{"formula": "rutile GeO2", "sg": "P42/mnm", "case": "(100) surface, 11.1 Å film", "xc": "r2SCAN meta-GGA", "ionization energy [eV]": 8.80}
{"formula": "CoNi₃Si₄", "sg": "#26", "case": "(110)-oriented surface, d_slab = 8.5 Å", "xc": "r2SCAN meta-GGA", "workfunction [eV]": 4.71}
{"formula": "RbBaBr₃", "sg": "#59", "case": "(100)-oriented surface, d_slab = 9.8 Å", "xc": "DFT (PBEsol)", "surface energy per unit area [J/m²]": 0.23}
{"formula": "1T-HfS₂", "sg": "#164", "case": "isolated sheet, 1-layer slab", "xc": "r²SCAN+D3(BJ)", "hole eff. mass (directional harmonic avg.) [mₑ]": 0.268}
{"formula": "BaAgSbSe₃", "sg": "#11", "case": "(010)-oriented surface, d_slab = 4.2 Å", "xc": "HISS+SOC", "remark": "doubtful: it includes the strain energy of another functional's geometry", "surface energy per unit area [J/m²]": 0.32}
{"formula": "Sr2PdCuAs4", "sg": "Amm2", "xc": "vdW-DF-cx", "remark": "doubtful: it includes the strain energy of another functional's geometry", "heat of formation [eV per atom]": -0.76}
{"formula": "MgAuSb", "sg": "#119", "case": "Vac_Mg (q = 0) center, -2% biaxial (001) strain, 24-atom supercell, elemental reference states", "xc": "PET-OMat-S (machine-learned potential)", "formation energy [eV]": 0.67}
{"formula": "ordered TiNi₆Al₀.₅Ga₀.₅", "sg": "#139", "xc": "DFT (PBEsol)", "density of states within about 0.4 eV of the Fermi energy [states/eV per atom]": 0.802, "Hill shear modulus [GPa]": 97.42, "Hill Young's modulus E_H [GPa]": 253.4, "highest Gamma-point phonon wavenumber of the calculated cell [cm⁻¹]": 340.4, "alloy formation enthalpy from the P4/mmm parent compounds TiNi₆Ga and TiNi₆Al [meV per atom]": 0.758, "VRH Poisson's ratio": 0.301}